According to SevenNet-0 (machine-learned potential), MoPtNi2 (I4/mmm) (remark: doubtful: it relaxed to a cell whose proportions differ from the given one's by over 8%; without LO-TO splitting) has a highest phonon wavenumber at q = 0 (without LO–TO splitting) of 220 cm⁻¹.
According to DFT-PBEsol, GaSb-I has an isotropic average of the lattice thermal conductivity tensor at 300 K of 31.74 W/m-K and an orientation-averaged phonon thermal conductivity at 300 K for isotopically pure material of 32.59 W/m-K. In experiments on it, the thermal conductivity is 0.35 W/(cm K), or 35 W/(m K) (zincblende, 300 K).
At the PET-OMat-S (machine-learned potential) level, MgAg2SnS4 (P-42m) shows a lowest zone-center optical phonon frequency (negative if imaginary) of 26.35 cm⁻¹.
At the GFN1-xTB (tight binding) level, TiMoSSe3 (P3m1) (-0.8% biaxial strain parallel to (0001)) (remark: doubtful: it relaxed to a cell whose proportions differ from the given one's by over 8%; without LO-TO splitting) shows a highest phonon wavenumber at q = 0 (without LO–TO splitting) of 323 cm⁻¹.
At the DFT-r2SCAN level, Sn2Pb3S3Se2 (R-3m) shows an average volume per atom of 27 Å³/atom.
According to DFT-HSE06, ordered In0.5Al0.5Si (P4/mmm) (remark: doubtful: it relaxed to a cell whose proportions differ from the given one's by over 8%) has a lowest zone-center optical phonon frequency (negative if imaginary) of 44.50 cm⁻¹.
At the DFT-HSE06 level, SrCaAl2Si2O8F2 (C2) (-1.5% biaxial strain in the (010) plane) shows a calculated minimum direct energy gap of 7.303 eV.
According to DFT-HSE06, HfTa (Fd-3m) has an average volume per atom of 20 Å³/atom.
According to DFT-HSE06, K2GeCl6 (I4/m) (shear strain of +4.5% between the [100] and [001] directions) has a calculated minimum direct energy gap of 3.372 eV.
At the HSEsol level, ZrRuFeSn (F-43m) shows a lowest zone-center optical phonon frequency (negative if imaginary) of 202.7 cm⁻¹.
At the DFT-HSE06 level, ordered MgSn2Se2.5Te0.5 (P3m1) (remark: doubtful) shows a calculated minimum direct energy gap of 0.277 eV.
At the PET-OMat-S (machine-learned potential) level, MoAlB4 (P6/mmm) (-1.6% uniaxial strain along [1-100]) shows an E(ε) − E(0) of 3.885 meV atom⁻¹ and a uniaxial stress (tension positive) of -9.426 GPa.
At the DFT-HSE06 level, ordered In0.4Ga0.4Al0.2P (I-4m2) (constrained to the In2Ga2AlAs5 lattice) shows a calculated bandgap of 1.5 eV.
According to DFT-r2SCAN, CaGa2S4 (Cccm) has an E_form of -1.3 eV per atom.
According to r2SCAN+D3(BJ), K2SeS (P63mc) has a low-frequency dielectric constant of 6.
At the MACE-MPA-0 (machine-learned potential) level, Zr4NiSn (I422) shows a lowest zone-center optical phonon frequency (negative if imaginary) of 49.00 cm⁻¹.